First-principles data

1. Mo4TcSiB2 (space group I4/mcm), spin-orbit: if heavy: anisotropic Eliashberg theory in r2SCAN anisotropic Migdal–Eliashberg critical temperature T_c (r²SCAN, SOC-corrected where applicable) 15.6 K
2. Co3Be4B2 (space group P-62m), spin-orbit: if heavy: anisotropic Eliashberg theory in r2SCAN anisotropic Migdal–Eliashberg critical temperature T_c (r²SCAN, SOC-corrected where applicable) 0.0 K
3. Y2Mg3Ru (space group P4/mmm), spin-orbit: if heavy: anisotropic Eliashberg theory in r2SCAN anisotropic Migdal–Eliashberg critical temperature T_c (r²SCAN, SOC-corrected where applicable) 0.0 K
4. ordered TiGe0.5Si1.5 (space group C222_1): anisotropic Eliashberg theory in r2SCAN anisotropic Migdal–Eliashberg critical temperature T_c (r²SCAN, SOC-corrected where applicable) 0.0 K
5. CoNi4Zn2Si8 (space group I4/m), spin-orbit: if heavy: anisotropic Eliashberg theory in r2SCAN anisotropic Migdal–Eliashberg critical temperature T_c (r²SCAN, SOC-corrected where applicable) 1.2 K
6. C40 TiSi2 (space group P6_222): anisotropic Eliashberg theory in r2SCAN anisotropic Migdal–Eliashberg critical temperature T_c (r²SCAN, SOC-corrected where applicable) 0.1 K
7. NiCu3 (space group Pm-3m): anisotropic Eliashberg theory in r2SCAN anisotropic Migdal–Eliashberg critical temperature T_c (r²SCAN, SOC-corrected where applicable) 0.0 K
8. Nb3Mo2B12 (space group R-3m), spin-orbit: if heavy: anisotropic Eliashberg theory in r2SCAN anisotropic Migdal–Eliashberg critical temperature T_c (r²SCAN, SOC-corrected where applicable) 3.3 K